Calculated properties

a collision-limit estimate on r2SCAN-D4//PBE0-D3(BJ) with Lindemann falloff predicts that the gas-phase reaction Al(Me-amd)(CH3)2 → Al(Me-amd)(CH3) + CH3 (Me-amd: N,N'-dimethylacetamidinate) (remark: not checked against measurements) has a log10 of an upper bound on the rate constant in s⁻¹ (300 °C, in 100 Pa of N2) of -11.4.

a collision-limit estimate on ωB97M(2)//PBE0-D3(BJ) with Lindemann falloff predicts that the gas-phase reaction NbOCl3 → NbCl3 + O (remark: not checked against measurements) has a log10 of an upper bound on the rate constant in s⁻¹ (300 °C, in 100 Pa of N2) of -50.1.